monoclinic ordered Bi$_3$Te$_{3.5}$S$_{0.5}$ [Cm] by r²SCAN+D3(BJ) (remark: doubtful) => mixing enthalpy with respect to R-3m Bi$_3$Te$_4$ and R-3m Bi$_3$S$_4$ 15.42 meV per atom